{"compound": "RbKLiAs", "space_group": "P2_1/m", "method": "DFT-PBEsol", "average distance between Li and its 2 nearest neighbours [Å]": 2.480}